DFT results

formula; symmetry; case; method; result
GeSi₅; C2/m; [010] axis strained uniaxially by -3%; GFN1-xTB (tight binding); volume per atom 22.1 A^3/atom
Ge3Si3N8; C2; +2.4% uniaxial strain along [001]; PET-OMat-S+D3(BJ) (machine-learned potential); "total energy per atom referenced to zero strain 3.870 meV/atom; uniaxial stress (+ tensile, − compressive) 4.912 GPa"